{"compound": "N27 Th26", "space_group": "Fm3̄m", "method": "r²SCAN", "magnetic moment per atom [μ_B/atom]": 0.00}
{"compound": "As1 Ba8 K8 Nb7 S32", "space_group": "Pm", "method": "HSEsol", "magnetic moment per atom [μ_B/atom]": 0.00}
{"compound": "O32 Sb12 Ta3 V1", "space_group": "P1", "method": "r²SCAN", "remark": "the magnetic order is undecided", "magnetic moment per atom [μ_B/atom]": 0.04}
{"compound": "BiScO4", "space_group": "Pca21", "method": "r²SCAN", "magnetic moment per atom [μ_B/atom]": 0.00}
{"compound": "Co3 Pd2 Ru1", "space_group": "P4/mmm", "method": "r²SCAN", "magnetic moment per atom [μ_B/atom]": 1.24}
{"compound": "CuAlO₂ (copper aluminum oxide)", "space_group": "P4₁2₁2", "method": "r²SCAN", "magnetic moment per atom [μ_B/atom]": 0.00}
{"compound": "lepidocrocite (iron oxyhydroxide)", "space_group": "Cmc2₁", "method": "r²SCAN+U", "magnetic moment per atom [μ_B/atom]": 0.00}
{"compound": "Ge2 Sr5", "space_group": "C2/c", "method": "r²SCAN", "magnetic moment per atom [μ_B/atom]": 0.00}
{"compound": "Ag1 Ga2 Te4", "space_group": "R3̄m", "method": "r²SCAN+rVV10", "magnetic moment per atom [μ_B/atom]": 0.00}
{"compound": "Ba₄SrH₄(CN₂)₃", "space_group": "R3̄m", "method": "r²SCAN", "magnetic moment per atom [μ_B/atom]": 0.00}
{"compound": "C1 Ga2 Zr6", "space_group": "P2₁/c", "method": "r²SCAN", "remark": "the magnetic order is undecided", "magnetic moment per atom [μ_B/atom]": 0.12}
{"compound": "Ho2 O4 Si1 Te1", "space_group": "Pbcm", "method": "r²SCAN", "remark": "4f moments left out", "magnetic moment per atom [μ_B/atom]": 0.00}